At the HISS level, Ta3MoN4(110) surface (P2/m) (10.0 Å film) shows a workfunction of 4.36 eV.
At the GAM level, NiAg2Zn5(100) surface (I4/mmm) (4.0 Å film) shows a workfunction of 3.88 eV.
At the optB86b-vdW level, TaCoCuAl(110) surface (F-43m) (10.5 Å film) shows a workfunction of 4.83 eV.
At the DFT-HSE06 level, a (010) film of Ge3O4 (about 12 Å thick, with Se for the outermost O) (remark: doubtful) shows a workfunction of 4.95 eV.
According to DFT-r2SCAN, the (100) surface of TaVWSi6 (Fmm2) (9.1 Å film) has a workfunction of 4.12 eV.
At the DFT (LDA) level, IrPdZnSn(100) surface (I-4m2) (12.4 Å film) shows a workfunction of 4.54 eV.
At the HISS level, HfIrCoAl(110) surface (F-43m) (4.3 Å film) (remark: doubtful) shows a workfunction of 3.98 eV.
According to r2SCAN+D3(BJ), a sheet of Hf2VSe3Te3 (Cm) (1 layer) (remark: doubtful) has a workfunction of 5.48 eV.
At the HISS level, Rb2VCl3F(100) surface (Immm) (8.4 Å film) (remark: not the ground state; doubtful: the run may have ended in a false, metastable or unconverged electronic or spin state) shows a workfunction of 2.32 eV.
At the DFT (LDA) level, TiNb2Mo(110) surface (Fm-3m) (9.1 Å film) shows a workfunction of 4.65 eV.
According to HSE12, the (11-20) surface of RhPtCu2 (R3m) (8.0 Å film) has a workfunction of 4.53 eV.
At the optB88-vdW level, YScRuAg(110) surface (P4mm) (7.0 Å film) shows a workfunction of 3.28 eV.
According to HSE12, MnFe2Co8Ni(010) surface (Cmm2) (15.7 Å film) (remark: doubtful) has a workfunction of 3.99 eV.
At the HISS level, CaAuInGa(100) surface (C2/m) (15.6 Å film) shows a workfunction of 3.26 eV.
At the r2SCAN+rVV10 level, Fe2Co3Ni2(11-20) surface (R3m) (6.2 Å film) shows a workfunction of 4.25 eV.
According to HISS, Ni2Cu(001) surface (I41/amd) (15.7 Å film) (remark: doubtful) has a workfunction of 4.06 eV.
At the DFT-HSE06 level, YNb2B6(10-10) surface (P6/mmm) (9.4 Å film) shows a workfunction of 5.12 eV.
At the HSE12s level, the (001) surface of PtCu2 (I41/amd) (5.6 Å film) shows a workfunction of 5.24 eV.
According to vdW-DF3-opt2, Ti2NbC2N(110) surface (I4mm) (13.0 Å film) has a workfunction of 3.91 eV.
At the DFT-HSE06 level, rock-salt ScAs(001) surface (Fm-3m) (10.8 Å film) shows a workfunction of 4.22 eV.
According to PBEsol+U, VO(001) surface (P4/nmm) (4.5 Å film) (remark: doubtful) has a workfunction of 3.38 eV.
According to DFT-PBEsol, Sc5Al3(110) surface (P4/mmm) (8.8 Å film) has a workfunction of 3.46 eV.
At the rev-vdW-DF2 level, BaSrPdGa(11-20) surface (R3m) (6.7 Å film) shows a workfunction of 2.88 eV.
At the optB88-vdW level, a (10-10) film of Ti3Ni3GeSi2 (about 10 Å thick (on the ordered crystal's own axes)) shows a workfunction of 3.51 eV.